* wurtzite GaN (0001) slab model (space group P63mc, 6 cation layers, no substrate), (2×2) surface cell of 35 Å², F⁻ added to the positive face and H⁺ to the negative face, 4 of each: r2SCAN+rVV10 (remark: not checked against measurements; the relaxation didn't fully converge; includes the effect of the field from its faces' net charge) surface excess stress per side of the slab, parallel to the 6.37 Å cell axis (negative if compressive) 2.62 N/m, half the slab's total excess 2D stress perpendicular to the 6.37 Å lattice vector (tensile positive) 2.51 N/m, absolute excess shear stress per surface along the 6.37 Å lattice vector 0.00 N/m